Calculated properties

When Co1 Cr1 Pt6 in #99 is calculated with PBEsol+DMFT, the maximum long-time d-shell magnetic moment in the paramagnetic phase is 3.029 μ_B and the largest equal-time local magnetic moment of any d shell is 3.408 μ_B.
When Ba1 La1 O6 Ru2 in #123 (lattice parameters set to BaLaFe2O6 values) is calculated with PBEsol+DMFT, the maximum long-time d-shell magnetic moment in the paramagnetic phase is 0.681 μ_B, the largest equal-time local magnetic moment of any d shell is 1.548 μ_B and the m*/m_band is 1.771.